DFT results

DFT (r2SCAN) run on ordered Hf₀.₅Ti₀.₅Sn₀.₅Si₀.₅O₄ [I-4m2, no. 119] finished: formation energy per atom = -2.79 eV/atom
DFT-PBE run on tungsten mononitride [P6₃mc, no. 186] finished: D(E) averaged from about 0.4 eV below to about 0.4 eV above E_F = 0.655 states/eV per atom